Calculated properties

diamond-cubic Ge (Fd-3m), Pt on Ge's site, at the measured lattice, charge -1, spin 1/2, about Cs symmetry, nucleus: Ge with 4 Ge at 2.44 to 2.45 Å, 4.02 Å from the atom with the most spin, mean of 2 alike; PBEsol on HSE06 geometries (remark: not a gapped ground state in this method; sensitive to the k-mesh; rough, as it's sensitive to the k-mesh; the isotropic part lacks core polarization); isotropic ⁷³Ge hyperfine coupling a -10.9 MHz; axial ⁷³Ge hyperfine coupling b (A∥ = a + 2b) -1.03 MHz
alpha-quartz GeO2 (P3121), Hf on Ge's site next to P on Ge's site, charge 0, spin 1/2, about C1 symmetry, nucleus: Ge with 3 O at 1.77 to 1.79 Å, with the most spin; PBEsol on HSE06 geometries (remark: this charge is never the stable one; the isotropic part lacks core polarization); isotropic ⁷³Ge hyperfine coupling a -736 MHz; axial ⁷³Ge hyperfine coupling b (A∥ = a + 2b) -16.0 MHz